Computed values

compound; space group; case; functional; calculated band-gap energy [eV]
ordered Zr₂.₅Ti₀.₅Sn; I4/mmm, no. 139; [001], [110] shear strain component = +1.5%; TM; 0.00
LaPdAs; I4₁md, no. 109; -; MS-PBEl; 0.00